{"formula": "AgHgAuS2", "sg": "C2/c, #15", "xc": "r2SCAN+rVV10", "atomic volume [Å^3/atom]": 22.7}
{"formula": "niobium(III) nitride (NbN)", "sg": "Fm-3m, #225", "xc": "r2SCAN+rVV10", "crystal density [g/cc]": 8.32, "cohesive energy [eV per atom]": 6.97, "density of states at the Fermi level [per eV per atom]": 0.422, "observed": "density 8.48 g/cm³ (rock salt (B1), X-ray density), cohesive energy 7.405 eV per atom (NaCl type)"}
{"formula": "Ta3N4", "sg": "Pm-3m, #221", "xc": "DFT (r2SCAN)", "crystal density [g/cc]": 12.73, "formation energy ΔEcp relative to the most competing phases [meV atom⁻¹]": 162, "cohesive energy [eV per atom]": 7.29, "density of states at the Fermi level [per eV per atom]": 0.20}
{"formula": "zinc monouranate (ZnUO4)", "sg": "Imma, #74", "xc": "r2SCAN+rVV10", "crystal density [g/cc]": 8.34, "formation energy ΔEcp relative to the most competing phases [meV atom⁻¹]": -27, "cohesive energy [eV per atom]": 5.92}